When Pt1 S4 Ti1 Tl2 [I4/mcm] is calculated with PBE, the mean atomic volume is 24.8 Å³ per atom.
We ran r2SCAN+rVV10 on P2 Sr1 Zn2 [P-3m1] and found that its net spin moment is 0.00 μB per atom.
When MgBiSb2 [P4/mmm] is calculated with r2SCAN+rVV10, for the best-conducting or the mean polarisation, the lowest plasmon energy ħω_p (highest-conductivity or averaged polarization) is 4.03 eV.
When As2 Au1 K1 Mn2 [I4mm] is calculated with r2SCAN+rVV10, the formation energy from the elements is -0.49 eV per atom.
When Al1 Bi1 O3 [P4mm] is calculated with r2SCAN, the net spin moment is 0.00 μB per atom.
We ran r2SCAN on Be3 Co1 Ni1 [P4/mmm] and found that its mass density is 5.70 g/cm³, its formation energy ΔEcp relative to the most competing phases is 28 meV per atom, its cohesive energy of the solid is 4.46 eV per atom and its N(EF) is 0.27 per eV per atom.
When As1 Ru1 Sb1 [P2_1/c] is calculated with HSE06, the computed bandgap is 0.73 eV.
When Ba1 Cd1 In3 [I-4m2] is calculated with r2SCAN, the spectral width of the hyperbolic region is 0.00 eV, the C*ab is 1, the lightness index L* is 81, the redness (a*) is 0.00, the b* value is -1 and the smallest eigenvalue of the plasma frequency tensor is 3.08 eV.